Simulation summary

At the r2SCAN+rVV10 level, Hg5TeSe4 (P3m1) shows an incompressibility of 50 GPa. At the r2SCAN+rVV10 level, Hf4CO (R-3m) shows a cell volume per atom of 15.7 Å³/atom.